{"formula": "Sc₅ZrP₆", "sg": "C2/m", "xc": "vdW-DF-cx", "density of states within about 0.4 eV of the Fermi energy [states/eV per atom]": 0.202}
{"formula": "ZrCuGe", "sg": "P4/nmm", "case": "platinum replacing copper, 1 in every 8 substituted", "xc": "HSE06", "density of states within about 0.4 eV of the Fermi energy [states/eV per atom]": 0.319}